PtSSe, Te dopant on a Se site (site 3 of 4) in a sheet, 1 out of 12 by GGA-PBEsol => calculated largest Eg near the Fermi energy 1.385 eV, calculated energy of the lowest unoccupied state relative to the highest occupied state 1.385 eV
LiLa₂FeO₆ [R3̄] by PBEsol+SOC (remark: not the ground state) => calculated largest Eg near the Fermi energy 0.542 eV, calculated energy of the lowest unoccupied state relative to the highest occupied state 0.542 eV
Sr2AlNbO6 [Fm-3m], Lu substituting for Sr, 1 in 8 by HLE16 => calculated largest Eg near the Fermi energy 3.041 eV, calculated energy of the lowest unoccupied state relative to the highest occupied state 0.000 eV
hexagonal LaH₃O₃ [P6₃/m], neutral vacancy on the O sublattice, 28-atom supercell by HSE => calculated largest Eg near the Fermi energy 4.873 eV, calculated energy of the lowest unoccupied state relative to the highest occupied state 4.873 eV